crystal & symmetry & method & birefringence in HSE06 & refractive index in HSE06 & experiment \\
\hline
SrAs2O6 & P-31m & HSE06, on the structure from r²SCAN, of the electrons alone, at long wavelengths & 0.149 & 1.778 & - \\
bismuth orthoarsenate & P2₁/c, No. 14 & HSE06, on the structure from r²SCAN, of the electrons alone, at long wavelengths & 0.071 & 2.082 & refractive index = 2.2 (rooseveltite, at 589 nm) \\
ordered Ge₀.₁₂₅Si₀.₈₇₅ & P4̄3m, No. 215 & HSE06, on the structure from r²SCAN, of the electrons alone, at long wavelengths & 0.000 & 3.388 & - \\
pyroxene-type BiGaO₃ & - & HSE06, on the structure from r²SCAN+rVV10, of the electrons alone, at long wavelengths & 0.114 & 2.135 & - \\